Simulation summary

Task: estimate the r²SCAN result for Cu4SSeTe2 (P3m1) (+3% biaxial strain in the (10-10) plane, other dimensions held).
Answer: mean nearest-neighbour (NN) spacing 2.408 Å, minimum first-shell distance around Se 2.354 Å and longest Se–X distance (X = first-shell neighbor) 2.437 Å

Task: estimate the r²SCAN result for Ca2Au2SeTeF2 (P4mm) (on the lattice of Ca2Ag2SeTeF2).
Answer: mean nearest-neighbour (NN) spacing 2.616 Å and average Au-site bond length (8 nearest neighbors) 2.875 Å

Task: estimate the r²SCAN result for Ba₂Al₃Si (#187) (using the Ba₂Ga₃Si cell parameters).
Answer: mean nearest-neighbour (NN) spacing 2.859 Å and average Al-site bond length (3 nearest neighbors) 2.498 Å

Q: What does r²SCAN give for Pt₂NiGa (#123) (+4.5% [001]/[100] shear strain)?
A: The mean nearest-neighbour (NN) spacing is 2.601 Å, the minimum first-shell distance around Ni is 2.601 Å and the longest Ni–X distance (X = first-shell neighbor) is 2.755 Å.

Q: What does r²SCAN give for Sr2Ru4Si2AsP (Amm2) (-3% uniaxial strain along [010], other dimensions held)?
A: The mean nearest-neighbour (NN) spacing is 2.502 Å, the minimum first-shell distance around P is 2.298 Å and the longest P–X distance (X = first-shell neighbor) is 2.298 Å.

Task: estimate the r²SCAN result for Y2LiSb4 (P-4m2) (on the lattice of Y2ZnSb4).
Answer: mean nearest-neighbour (NN) spacing 2.896 Å and average Li-site bond length (4 nearest neighbors) 2.620 Å

Task: estimate the r²SCAN result for YCo (#63) (using the YGe cell parameters).
Answer: mean nearest-neighbour (NN) spacing 2.594 Å and average Co-site bond length (9 nearest neighbors) 2.889 Å

Task: estimate the r²SCAN result for Al5P3Sb2 (R3m) (-4.5% biaxial strain in the (10-10) plane, other dimensions held).
Answer: mean nearest-neighbour (NN) spacing 2.372 Å, minimum first-shell distance around P 2.293 Å and longest P–X distance (X = first-shell neighbor) 2.399 Å

Task: estimate the r²SCAN result for Rb₂PbZnF₆ (#225) (using the Rb₂CdZnF₆ cell parameters).
Answer: mean nearest-neighbour (NN) spacing 2.204 Å and average Pb-site bond length (6 nearest neighbors) 2.306 Å

Q: What does r²SCAN give for PdAlTe₄ (#12) (biaxially strained by -2.4% in the (001) plane, cell otherwise fixed)?
A: The mean nearest-neighbour (NN) spacing is 2.701 Å, the minimum first-shell distance around Te is 2.667 Å and the longest Te–X distance (X = first-shell neighbor) is 2.759 Å.

Task: estimate the r²SCAN result for VRuCoSi3 (R3m) (+2% biaxial strain in the (0001) plane, other dimensions held).
Answer: mean nearest-neighbour (NN) spacing 2.357 Å, minimum first-shell distance around Si 2.269 Å and longest Si–X distance (X = first-shell neighbor) 2.787 Å

Q: What does r²SCAN give for Ga₂Al₂N₃As (#35) (using the Ga₂Al₂N₃P cell parameters)?
A: The mean nearest-neighbour (NN) spacing is 1.991 Å and the average As-site bond length (4 nearest neighbors) is 2.242 Å.

Q: What does PBEsol give for Hg₆S₂Te₃Se (#8) (using the Cd₆S₂Te₃Se cell parameters)?
A: The mean nearest-neighbour (NN) spacing is 2.626 Å and the average Hg-site bond length (4 nearest neighbors) is 2.691 Å.

Q: What does HSE06 give for RuAsTe (#14) (+3.6% [100]/[010] shear strain)?
A: The mean nearest-neighbour (NN) spacing is 2.485 Å, the minimum first-shell distance around Te is 2.619 Å and the longest Te–X distance (X = first-shell neighbor) is 2.693 Å.

Task: estimate the r²SCAN result for LaYTl₂S₄ (#10) (biaxially strained by +2.4% in the (001) plane, cell otherwise fixed).
Answer: mean nearest-neighbour (NN) spacing 2.949 Å, minimum first-shell distance around S 2.795 Å and longest S–X distance (X = first-shell neighbor) 3.389 Å

Task: estimate the r²SCAN result for InAl₂P₃ (#119) (uniaxially strained by +3% along [001], zero transverse strain).
Answer: mean nearest-neighbour (NN) spacing 2.428 Å, minimum first-shell distance around P 2.400 Å and longest P–X distance (X = first-shell neighbor) 2.554 Å

Q: What does PBEsol give for HgIn₄Sb₄S (#160) (uniaxially strained by +2% along [11̄00], zero transverse strain)?
A: The mean nearest-neighbour (NN) spacing is 2.737 Å, the minimum first-shell distance around In is 2.493 Å and the longest In–X distance (X = first-shell neighbor) is 2.835 Å.

Q: What does r²SCAN give for ZnHfPtPd (#216) (using the MgHfPtPd cell parameters)?
A: The mean nearest-neighbour (NN) spacing is 2.802 Å and the average Zn-site bond length (8 nearest neighbors) is 2.802 Å.

Q: What does r²SCAN give for GaAl4PSb4 (R3m) (+3% biaxial strain in the (0001) plane, other dimensions held)?
A: The mean nearest-neighbour (NN) spacing is 2.622 Å, the minimum first-shell distance around P is 2.394 Å and the longest P–X distance (X = first-shell neighbor) is 2.617 Å.

Q: What does HSE06 give for Sr₂ScNbO₆ (#225) (using the Ba₂ScNbO₆ cell parameters)?
A: The mean nearest-neighbour (NN) spacing is 2.186 Å and the average Sr-site bond length (12 nearest neighbors) is 2.906 Å.

Task: estimate the r²SCAN result for PbSiS2Se2 (C2) (on the lattice of GeSiS2Se2).
Answer: mean nearest-neighbour (NN) spacing 2.228 Å and average Pb-site bond length (4 nearest neighbors) 2.581 Å

Q: What does r²SCAN give for Cd₂SiTe₄ (#121) (using the Mg₂SiTe₄ cell parameters)?
A: The mean nearest-neighbour (NN) spacing is 2.613 Å and the average Cd-site bond length (4 nearest neighbors) is 2.842 Å.

Q: What does r²SCAN give for In₂Ga₃P₃Bi₂ (#160) (using the In₂Ga₃As₃Bi₂ cell parameters)?
A: The mean nearest-neighbour (NN) spacing is 2.557 Å and the average P-site bond length (4 nearest neighbors) is 2.561 Å.

Task: estimate the r²SCAN+D3(BJ) result for TaNbO₂Br₄I₂ (#8) (uniaxially strained by +1.6% along [001], zero transverse strain).
Answer: mean nearest-neighbour (NN) spacing 2.329 Å, minimum first-shell distance around Br 2.436 Å and longest Br–X distance (X = first-shell neighbor) 2.446 Å